First-principles data

Q: What does PBEsol give for NiV (space group P2/m)?
A: The E$_{form}$ is -0.20 eV per atom.

Task: estimate the PBEsol result for Ba2Ga3Si (space group P-6m2) (remark: without LO-TO splitting).
Answer: highest phonon wavenumber at q = 0 (without LO–TO splitting) 316 1/cm